DFT results

[ωB97M-V//ωB97X-D3(BJ) (ωB97X-V for some structures)] gas-phase reaction MoCl5 + cyclo[CH2SiH2CH2SiH2] → Mo(CH2SiH2CH2SiH2Cl)Cl4, second reactant: a molecular model of a carbosilane ring of two Si; surface modeled: a low-k organosilicate: κ_Eck at 100 °C for the highest-lying TS = 1, κ_Eck at 200 °C for the highest-lying TS = 1, κ_Eck at 300 °C for the highest-lying TS = 1, κ_Eck at 400 °C for the highest-lying TS = 1
[ωB97M-V//ωB97X-D3(BJ)] abstraction TiF4(g) + CH3(g) → TiF3(g) + CH3F(g): κ_Eck at 100 °C for the highest-lying TS = 2.3, κ_Eck at 200 °C for the highest-lying TS = 1.6, κ_Eck at 300 °C for the highest-lying TS = 1.4, κ_Eck at 400 °C for the highest-lying TS = 1.3
[ωB97M-V//ωB97X-D3(BJ)] the gas-phase protolysis TaCl5 + (CH3)3CNH2 → Ta((CH3)3CNH)Cl4 + HCl: κ_Eck at 100 °C for the highest-lying TS = 1.1, κ_Eck at 200 °C for the highest-lying TS = 1, κ_Eck at 300 °C for the highest-lying TS = 1, κ_Eck at 400 °C for the highest-lying TS = 1
[ωB97M-V//ωB97X-D3(BJ)] gas-phase reaction HfCpCl3 + Si(NH2)(OSiH3)3 → Hf(NH2)CpCl2 + SiCl(OSiH3)3, second reactant: a molecular model of an amino group on oxide; surface modeled: silicon oxynitride (remark: another of the model's groups binds in the highest saddle, which may lie too low): κ_Eck at 100 °C for the highest-lying TS = 1, κ_Eck at 200 °C for the highest-lying TS = 1, κ_Eck at 300 °C for the highest-lying TS = 1, κ_Eck at 400 °C for the highest-lying TS = 1